Computed values

ScPdGa [Pnma], (001) surface, 3.7 Å film; hybrid DFT (HSE06); calculated bandgap 0.00 eV
Hf2ZrTiSe8 [C2/m], sheet, 1 layer; HSE06+D3; calculated bandgap 0.85 eV
NbRhNi(100) [Amm2], 13.5 Å film; hybrid DFT (HSE06); calculated bandgap 0.00 eV
YCu<sub>4</sub>As<sub>2</sub>(001) [P4<sub>2</sub>/mnm], 9.7 Å film; DFT-PBEsol; calculated bandgap 0.00 eV
CrSnO4 [I-4m2], (100) surface, 3.8 Å film; HISS; calculated bandgap 3.23 eV
Sc<sub>3</sub>SiSe, (100) thin film, about 15 Å thick (on the ordered crystal's own axes), with Fe for the outermost Sc; DFT-PBEsol; calculated bandgap 0.00 eV
Y<sub>3</sub>ScIn<sub>4</sub>(110) [P4/mmm], 12.9 Å film; HSE12s; calculated bandgap 0.00 eV
Cs<sub>3</sub>Cl<sub>2</sub>Br(11-20) [P-3m1], 12.4 Å film; hybrid DFT (HSE06); calculated bandgap 4.93 eV
CrAl<sub>4</sub>, (101) thin film, about 12 Å thick ({215} on the underlying tetragonal axes), with In for the outermost Al; HSEsol; calculated bandgap 0.00 eV
YZrGe(100) [P4/nmm], 12.4 Å film; HSE12s; calculated bandgap 0.00 eV
CaPtAl<sub>4</sub>(110) [Cmcm], 8.1 Å film; vdW-DF-cx; calculated bandgap 0.00 eV
Y4SiGeS2 [I-4m2], (100) surface, 11.3 Å film; DFT-PBEsol; calculated bandgap 0.00 eV
Zr<sub>2</sub>TiSn<sub>2</sub>Se<sub>10</sub> [C2/m], ultrathin sheet, 1 layer; r2SCAN+D3(BJ); calculated bandgap 0.55 eV
ordered In<sub>0.25</sub>Al<sub>0.75</sub>Sb [P1]; DFT (r2SCAN); calculated bandgap 1.26 eV
CmPd<sub>3</sub> [Pm-3m]; hybrid DFT (HSE06) (remark: not the ground state); calculated bandgap 0.00 eV
Bi<sub>2</sub>SSe<sub>2</sub> [R3m], ultrathin sheet, 1 layer; optB86b-vdW; calculated bandgap 0.99 eV
TaNi<sub>2</sub>P<sub>2</sub>(11-20) [P-3m1], 14.6 Å film; TM; calculated bandgap 0.00 eV
BeSiSb<sub>2</sub>(110) [I-42d], 10.2 Å film; hybrid DFT (HSE06); calculated bandgap 0.60 eV
disodium peroxide [Immm]; HISS; calculated bandgap 4.97 eV
ordered BaS<sub>0.25</sub>Se<sub>0.75</sub>(11-20) [R-3m], 11.5 Å film; hybrid DFT (HSE06); calculated bandgap 2.41 eV
Sc<sub>2</sub>PdCu<sub>2</sub>, (110) thin film, about 12 Å thick (on the ordered crystal's own axes); HSE12; calculated bandgap 0.00 eV
Sc2GaAlO6 [R-3]; hybrid DFT (HSE06); calculated bandgap 6.60 eV
BaZn(11-20) [P6<sub>3</sub>/mmc], 11.5 Å film; HISS; calculated bandgap 0.00 eV
ZrPd5In4 [P4/mmm], (101) surface, 9.8 Å film; DFT (r2SCAN); calculated bandgap 0.00 eV